Simulation summary

In5GaSe3Te2S, sheet; WC (remark: doubtful: it includes the strain energy of another functional's geometry); alloy formation energy referenced to the corresponding In6Se3Te2S and Ga6Se3Te2S sheets: 1.313 meV atom⁻¹